Computed values

## vacuum-separated ZrO₂ (111) slab containing 5 cation planes and constructed from the non-centrosymmetric orthorhombic structure (space group Pca2_1), polar direction c, strained +3% along both in-plane directions, no surface passivation
r²SCAN+rVV10 results
remark: not checked against measurements
d_1,2 (cation layers numbered from the P+ surface): 2.828 angstrom
d_2,3 (cation layers numbered from the P+ surface): 2.882 angstrom
d_3,4 (cation layers numbered from the P+ surface): 2.862 angstrom
d_4,5 (cation layers numbered from the P+ surface): 2.831 angstrom

## freestanding Al₂O₃ thin film with (001) surfaces and 8 cation layers derived from the bulk θ structure (C2/m), clean slab, indexed to a 11.8 × 2.9 × 5.6 Å bulk cell
r²SCAN+rVV10 results
remark: not checked against measurements
cation interlayer distance d_1,2, counted from the surface and averaged over the two sides of the slab: 2.632 angstrom
cation interlayer distance d_2,3, counted from the surface and averaged over the two sides of the slab: 2.891 angstrom
cation interlayer distance d_3,4, counted from the surface and averaged over the two sides of the slab: 2.602 angstrom
cation interlayer distance d_4,5, counted from the surface and averaged over the two sides of the slab: 2.838 angstrom

## a free-standing (010) film of 6 cation layers cut from monoclinic (P21/c) HfO2, with 2 × (O added as a peroxide) on each face per 26 Å² cell
r²SCAN+rVV10 results
remark: not checked against measurements
cation interlayer distance d_1,2, counted from the surface and averaged over the two sides of the slab: 2.347 angstrom
cation interlayer distance d_2,3, counted from the surface and averaged over the two sides of the slab: 2.634 angstrom
cation interlayer distance d_3,4, counted from the surface and averaged over the two sides of the slab: 2.572 angstrom

## a free-standing (001) film of 3 cation layers cut from polar orthorhombic (Pca21) Hf0.5Zr0.5O2, polar axis c, Hf and Zr in alternate planes, bare
r²SCAN+rVV10 results
remark: not checked against measurements; it may have no barrier to the lower form; only metastable
d_1,2 (cation layers numbered from the P+ surface): 2.450 angstrom
d_2,3 (cation layers numbered from the P+ surface): 2.517 angstrom

## self-standing TiO₂(111) film of 5 cationic layers derived from the bulk brookite structure, clean slab, indexed to a 9.2 × 5.4 × 5.1 Å bulk cell
r²SCAN+rVV10 results
remark: not checked against measurements
cation interlayer distance d_1,2, counted from the surface and averaged over the two sides of the slab: 3.442 angstrom
cation interlayer distance d_2,3, counted from the surface and averaged over the two sides of the slab: 3.464 angstrom